HLE16 run on trigonal RbGeVCl6(11-20) surface (space group P312, No. 149), 13.0 Å slab finished: theoretical electronic band gap = 0.2 eV